Calculated properties

Within DFT (r2SCAN), orthorhombic Pt$_5$Zn$_3$ [No. 65] (-2% uniaxial strain along [001]) is found to have a longest distance from Pt to its first shell of neighbours of 2.811 Å and a mean transverse strain of 0.805 %. Within hybrid DFT (HSE06), orthorhombic LaPdSi$_2$ [No. 63] (+0.75% biaxial strain in the (001) plane) (remark: doubtful: the k-mesh, or the interpolation on it, may be too coarse) is found to have a density of states within about 0.2 eV of the Fermi level of 0.345 states/eV per atom.